DFT results

low-density a-InGaZnO4 (ρ = 5.53 g/cm³), H atom (of a hydroxyl; nearest O at 0.972 and 2.15 Å; its O has Ga at 1.95 Å (which has 4 O), Zn at 2.19 Å (4 O), In at 2.39 Å (6 O)) at interstitial H (charge -1; as a hydroxyl; nearest metals In at 2.5 Å, Ga at 2.5 Å, Ga at 2.6 Å, Zn at 2.6 Å and In at 3.1 Å) by DFT-r2SCAN (remark: such values missed their lab check, which had only other elements; a learned potential made the glass; metals trap two of the electrons, and in HSE06 such forms are almost never as stable as charge +1; includes a lasting rearrangement of the glass) → C_Q (e²qQ/h) of ²H 0.277 MHz, η (EFG) 0.03
amorphous In-Ga-Zn oxide (In:Ga:Zn = 1:3:6), H atom (neighbours Zn at 1.70 Å (which has 3 O), Zn at 1.75 Å (3 O); nearest O at 2.55 and 2.65 Å) at interstitial H (charge -1; as H on metal; nearest metals Zn at 1.7 Å, Zn at 1.7 Å, Zn at 2.9 Å, Ga at 3.0 Å and Zn at 3.3 Å) by DFT-r2SCAN (remark: such values missed their lab check, which had only other elements; a learned potential made the glass; usually not the lowest form at this charge; includes a lasting rearrangement of the glass) → C_Q (e²qQ/h) of ²H 0.060 MHz, η (EFG) 0.18
amorphous oxide with a metal composition of In:Ga:Zn = 2:1:1, H atom (neighbours Ga at 1.59 Å (which has 3 O), In at 2.10 Å (3 O); nearest O at 2.60 and 2.65 Å) at an O vacancy holding one H (charge -1; as H on metal; the missing O was bonded to 2 In and 1 Ga; nearest metals In at 1.9 Å, Ga at 2.1 Å, In at 2.3 Å, Zn at 2.7 Å and Zn at 3.2 Å) by DFT-r2SCAN (remark: such values missed their lab check, which had only other elements; a learned potential made the glass; it may ionize in a larger cell; metals trap two of the electrons, and in HSE06 such forms are almost never as stable as charge +1) → C_Q (e²qQ/h) of ²H 0.082 MHz, η (EFG) 0.10